{"compound": "amorphous In-Ga-Zn oxide (In:Ga:Zn = 2:1:2)", "system": "O atom (bonded to 3 In and 1 Zn; 3.00 Å from the defect) at interstitial H (charge +1; as a hydroxyl; nearest metals Ga at 2.3 Å, Zn at 2.5 Å, In at 2.5 Å, Ga at 2.6 Å and Zn at 2.9 Å)", "method": "DFT (r2SCAN)", "remark": "such values missed their lab check; a learned potential made the glass", "¹⁷O NMR quadrupolar coupling parameter C_Q [MHz]": 1.95, "electric field gradient asymmetry parameter": 0.67}
{"compound": "bare RuO2(110)", "system": "reaction aniline → C6H6N* + H* (by C-H scission), 1.18 nm² cell, gas at 10 Pa", "method": "transition-state theory on rev-vdW-DF2//r2SCAN+rVV10", "remark": "this method missed its lab check on sticking probabilities; its electronic state is in doubt; r2SCAN+rVV10's magnetism here may be an artefact; the product can fall back, so it assumes a further step that takes 1 s; with estimated vibrations", "log10 of the site-normalised net rate (s⁻¹) at 150 °C, parallel reactions not considered": 0.0, "log10 of the site-normalised net rate (s⁻¹) at 250 °C, parallel reactions not considered": 0.1, "log10 of the site-normalised net rate (s⁻¹) at 350 °C, parallel reactions not considered": 0.1, "log10 of the site-normalised net rate (s⁻¹) at 450 °C, parallel reactions not considered": 0.1}